With r2SCAN+U, we obtain for CoTe₆O₁₃ (P-1, #2) a largest sphere-integrated spin magnetisation of 2.62 μB.
Calculations on NpOCl (R-3m) with r2SCAN+rVV10 yield an in-plane (ab) electron effective mass of 1.2 mₑ and an electron effective mass along the c axis of 34 mₑ.
With DFT (r2SCAN), we obtain for Ba₂Cu₃O₄F₂ (I4/mmm, #139) a pressure coefficient of the band gap dE_g/dP of 52.0 meV/GPa, a calculated slope of E_g versus the natural logarithm of volume of -2.12 eV, a calculated hydrostatic deformation potential of the lowest direct gap (dE/d ln V) of -0.81 eV, a logarithmic volume derivative of the magnetic moment of -0.03 and a hydrostatic bulk modulus of 40.7 GPa.
With r2SCAN+rVV10, we obtain for LiUI6 (C2) a formation energy per atom of -1.02 eV atom⁻¹.